First-principles data

Within r2SCAN, YCuSeS (P3m1) is found to have a formation energy of -1.49 eV/atom.
TiSnO4 (No. 30) was studied in HSE06, on the structure from r²SCAN, of the electrons alone, at long wavelengths, where its birefringence in HSE06 equals 0.105 and its refractive index in HSE06 equals 2.167.
Within self-consistent phonons (a learned potential corrected by r²SCAN+U, on DFT's structure as the potential relaxed it when warm), CsFeO2 (No. 122) (temperature: 300) is found to have a lowest static frequency in the superlattice at 300 K by SCPH in a potential corrected to r2SCAN+U of -25 cm⁻¹, a static frequency of the softest mode that doubles the cell at 300 K by SCPH in a potential corrected to r2SCAN+U of -24 cm⁻¹, a static frequency of the lowest optical mode at Γ at 300 K by SCPH in a potential corrected to r2SCAN+U of 27 cm⁻¹, a static frequency of the lowest optical mode at Γ, if it's polar, at 300 K by SCPH in a potential corrected to r2SCAN+U of 27 cm⁻¹, an anharmonicity σ at 300 K by SCPH in a potential corrected to r2SCAN+U of 0.31 and an anharmonicity σ, without zero-point motion, at 300 K by SCPH in a potential corrected to r2SCAN+U of 0.33.
Ga3Hf4N4Cl4 (No. 2) was studied in r²SCAN+rVV10, where its shear modulus equals 17 GPa and its Young's modulus equals 45 GPa.
Dy4MgAl3B16 (No. 25) was studied in r2SCAN, where its phonon-limited resistivity at 300 K along the best direction equals 6.40 μΩ cm, its ratio of the highest to the lowest resistivity by direction equals 4.84, its phonon-limited resistivity at 77 K by Ziman's formula in r2SCAN equals 0.74 μΩ cm, its rise of the phonon-limited resistivity with temperature at 300 K in r2SCAN equals 0.534 % per K, its Drude lifetime of the electrons at 300 K in r2SCAN equals 22.2 fs and its plasma energy in r2SCAN equals 4.24 eV.
A (010)-oriented surface of HfZrCu (No. 12) was studied in r2SCAN, where its surface energy equals 2.11 J/m2.
NaYMgTeSe2 (R3m) was studied in HSE06, where its calculated least direct gap equals 2.44 eV.
Within HSE06+D3, Ga2TeSe2 (No. 44) is found to have a calculated band gap of 0.44 eV.
The (11-21) surface of Zn5Te4Se (P3m1) was studied in r²SCAN+rVV10, where its surface energy equals 0.44 J/m2.
ScMo2B4P (No. 187) (spin-orbit: if heavy) was studied in isotropic Eliashberg theory in r²SCAN, where its superconducting temperature by isotropic Eliashberg theory equals 7.7 K.
Within the Bethe-Salpeter equation for an X-ray absorption spectrum (on r²SCAN's bands), NO2F (No. 15) is found to have a cross-section at the first peak of the F K edge by the Bethe-Salpeter equation of 4.14 Mb.
A (103)-oriented surface of Cs2Rb4O (No. 139) was studied in r2SCAN, where its surface energy equals 0.08 J/m2.
Within r2SCAN, MgCoGa2 (No. 139) is found to have a volume of 14.3 Å³/atom.
Lu2GeI2 (No. 166) was studied in r²SCAN+D4, where its formation energy equals -1.33 eV/atom.
InN was studied in r²SCAN with the gap of HSE06, with independent particles, where its film's extinction coefficient k at 365 nm equals 0.48 and its film's refractive index n at 365 nm equals 2.46.
Within r2SCAN, Pd5Cu2In2 (P42/mnm) is found to have a volume of 15.2 Å³/atom.